DFT results

Q: What does r²SCAN give for the Cu-Ga-Al compound Cu2Ga2Al in Pmmn, orthorhombic?
A: The absorption cross section per particle volume (C_abs/V) for a small sphere immersed in water, 400 to 700 nm is 8.5 μm²/μm³ and the absorption cross section per particle volume (C_abs/V) for a small sphere immersed in water, 700 to 1350 nm is 3.5 μm²/μm³.

Q: What does r²SCAN give for Nb4MoSn2Si in I4/mcm?
A: The absorption cross section per particle volume (C_abs/V) for a small sphere immersed in water, 400 to 700 nm is 14 μm²/μm³ and the absorption cross section per particle volume (C_abs/V) for a small sphere immersed in water, 700 to 1350 nm is 4.0 μm²/μm³.